DFT results

triclinic Ba5BeIr4O18 (P1, No. 1) | r2SCAN | maximum local magnetic moment 0.95 μB | Js 0.05 T | energy gain of the FM state over the most stable alternative spin configuration -41.3 meV per magnetic atom
orthorhombic LaIn2 (Imma, No. 74) | r2SCAN | maximum local magnetic moment 0.16 μB | Js 0.05 T | magnitude of the spin polarization at the Fermi level 3 % | energy gain of the FM state over the most stable alternative spin configuration 17 meV per magnetic atom
monoclinic Ag8Cu8Hg7NiGe8S32 (C2, No. 5) | r2SCAN | maximum local magnetic moment 1.32 μB | Js 0.00 T | energy gain of the FM state over the most stable alternative spin configuration -1 meV per magnetic atom
orthorhombic Sc5In (Cmmm, No. 65) | r2SCAN | maximum local magnetic moment 0.45 μB | Js 0.00 T | magnitude of the spin polarization at the Fermi level 0.00 % | energy gain of the FM state over the most stable alternative spin configuration -9 meV per magnetic atom
tetragonal Fe2GaSi (P4/mmm, No. 123) | r2SCAN (remark: the magnetic order is undecided) | maximum local magnetic moment 0.15 μB | Js 0.07 T | magnitude of the spin polarization at the Fermi level 58 % | energy gain of the FM state over the most stable alternative spin configuration 2 meV per magnetic atom
perovskite GdCrO3 | r2SCAN+U (remark: the magnetic order is undecided) | maximum local magnetic moment 6.85 μB | Js 0.00 T | energy gain of the FM state over the most stable alternative spin configuration -25 meV per magnetic atom
hexagonal V3GeC2 (P6_3/mmc, No. 194) | r2SCAN | maximum local magnetic moment 0.40 μB | Js 0.00 T | magnitude of the spin polarization at the Fermi level 0.00 % | energy gain of the FM state over the most stable alternative spin configuration -5 meV per magnetic atom
tetragonal Ni6GeSi (P4/mmm, No. 123) | r2SCAN (remark: the magnetic order is undecided) | maximum local magnetic moment 0.06 μB | Js 0.03 T | magnitude of the spin polarization at the Fermi level 40 % | energy gain of the FM state over the most stable alternative spin configuration 0.0 meV per magnetic atom
SrLaMnSbO6 (P21) | r2SCAN+U | maximum local magnetic moment 4.19 μB | Js 0.00 T | energy gain of the FM state over the most stable alternative spin configuration -14 meV per magnetic atom
hexagonal Zr5CuIn3 (P-62m, No. 189) | r2SCAN | maximum local magnetic moment 0.26 μB | Js 0.00 T | magnitude of the spin polarization at the Fermi level 0.00 % | energy gain of the FM state over the most stable alternative spin configuration -12 meV per magnetic atom
Hf3MnCo8 (R3m) | r2SCAN | maximum local magnetic moment 3.78 μB | Js 0.98 T | magnitude of the spin polarization at the Fermi level 50 % | energy gain of the FM state over the most stable alternative spin configuration 25 meV per magnetic atom
BiMnVO5 (P-1) | r2SCAN | maximum local magnetic moment 4.05 μB | Js 0.00 T | energy gain of the FM state over the most stable alternative spin configuration -3 meV per magnetic atom
tetragonal VMn2Al5 (I4/mmm, No. 139) | r2SCAN | maximum local magnetic moment 2.80 μB | Js 0.48 T | magnitude of the spin polarization at the Fermi level 47 % | energy gain of the FM state over the most stable alternative spin configuration 31 meV per magnetic atom
trigonal Ti4CrGe3 (P-31m, No. 162) | r2SCAN | maximum local magnetic moment 1.75 μB | Js 0.07 T | magnitude of the spin polarization at the Fermi level 37 % | energy gain of the FM state over the most stable alternative spin configuration 38 meV per magnetic atom
orthorhombic Ac2Cu3 (Cmcm, No. 63) | r2SCAN (remark: the magnetic order is undecided) | maximum local magnetic moment 0.08 μB | Js 0.02 T | magnitude of the spin polarization at the Fermi level 4 %
rhombohedral Ti2FeCoSb2 (R3m, No. 160) | r2SCAN | maximum local magnetic moment 1.85 μB | Js 0.11 T | magnitude of the spin polarization at the Fermi level 95 % | energy gain of the FM state over the most stable alternative spin configuration 7 meV per magnetic atom
orthorhombic Gd2OS2 (Pnma, No. 62) | r2SCAN | maximum local magnetic moment 6.86 μB | Js 0.00 T | energy gain of the FM state over the most stable alternative spin configuration -5 meV per magnetic atom
D019 Co3Pt | r2SCAN | maximum local magnetic moment 2.04 μB | Js 1.47 T | magnitude of the spin polarization at the Fermi level 43 % | energy gain of the FM state over the most stable alternative spin configuration 98 meV per magnetic atom [experiment: saturation magnetisation 1.382 T (hexagonal)]
tetragonal Mn13Fe3 (P4/mmm, No. 123) | r2SCAN | maximum local magnetic moment 3.84 μB | Js 1.14 T | magnitude of the spin polarization at the Fermi level 78 %
tetragonal Mn5Ga3 (P4/mmm, No. 123) | r2SCAN | maximum local magnetic moment 3.86 μB | Js 0.00 T | magnitude of the spin polarization at the Fermi level 0.00 % | energy gain of the FM state over the most stable alternative spin configuration -89 meV per magnetic atom
LiCr(PO4)F (P-1) | r2SCAN+U (remark: the magnetic order is undecided) | maximum local magnetic moment 2.43 μB | Js 0.41 T | energy gain of the FM state over the most stable alternative spin configuration 0.0 meV per magnetic atom
antiperovskite Ca3GeN | r2SCANh (remark: the magnetic order is undecided) | maximum local magnetic moment 0.36 μB | Js 0.07 T | energy gain of the FM state over the most stable alternative spin configuration 13 meV per magnetic atom
trigonal Tc2Fe7 (P-3m1, No. 164) | r2SCAN (remark: the magnetic order is undecided) | maximum local magnetic moment 2.72 μB | Js 1.81 T | magnitude of the spin polarization at the Fermi level 22 % | energy gain of the FM state over the most stable alternative spin configuration 1 meV per magnetic atom
monoclinic K3Mn2O8 (P2_1/m, No. 11) | HSE06 (remark: the magnetic order is undecided) | maximum local magnetic moment 0.78 μB | Js 0.06 T | energy gain of the FM state over the most stable alternative spin configuration 0.0 meV per magnetic atom
tetragonal HfZr4TiSi4 (P4/m, No. 83) | r2SCAN | maximum local magnetic moment 0.84 μB | Js 0.00 T | magnitude of the spin polarization at the Fermi level 0.00 % | energy gain of the FM state over the most stable alternative spin configuration -35 meV per magnetic atom
orthorhombic PuCuAl (Imma, No. 74) | r2SCAN | maximum local magnetic moment 5.05 μB | Js 0.00 T | magnitude of the spin polarization at the Fermi level 0.00 % | energy gain of the FM state over the most stable alternative spin configuration -31 meV per magnetic atom
orthorhombic CoO2 (Pnnm, No. 58) | r2SCAN+U | maximum local magnetic moment 0.36 μB | Js 0.47 T | magnitude of the spin polarization at the Fermi level 100 % | energy gain of the FM state over the most stable alternative spin configuration 25 meV per magnetic atom
rhombohedral Li16Mn7HfTe8O48 (R3, No. 146) | r2SCAN+U | maximum local magnetic moment 2.64 μB | Js 0.32 T | energy gain of the FM state over the most stable alternative spin configuration 2 meV per magnetic atom
monoclinic Ba2Cr2Ti4O13 (C2/m, No. 12) | r2SCAN+U | maximum local magnetic moment 2.35 μB | Js 0.00 T | energy gain of the FM state over the most stable alternative spin configuration -6 meV per magnetic atom
orthorhombic CdInCrS4 (Imma, No. 74) | r2SCAN+rVV10 | maximum local magnetic moment 2.77 μB | Js 0.00 T | energy gain of the FM state over the most stable alternative spin configuration -9 meV per magnetic atom
monoclinic Hf4Mn2In5 (P2/m, No. 10) | r2SCAN | maximum local magnetic moment 2.83 μB | Js 0.23 T | magnitude of the spin polarization at the Fermi level 16 % | energy gain of the FM state over the most stable alternative spin configuration 5 meV per magnetic atom
orthorhombic Ti5VIr6 (Immm, No. 71) | r2SCAN | maximum local magnetic moment 1.50 μB | Js 0.00 T | magnitude of the spin polarization at the Fermi level 0.00 % | energy gain of the FM state over the most stable alternative spin configuration -28 meV per magnetic atom